Simulation summary

We ran RPBE on Al3PAs2 (No. 44) and found that its mean atomic volume is 23.3 Å3/atom. We ran PBEsol on PbSn2Si5 (No. 8) and found that its density of states within about 0.2 eV of the Fermi energy is 0.080 states/eV per atom. When AlScP2 (No. 123) is calculated with SevenNet-l3i5 (machine-learned potential), the ΔE_f is -0.84 eV atom⁻¹. When Al2B2N3Sb (No. 8) is calculated with PBEsol, the mean atomic volume is 13.6 Å3/atom.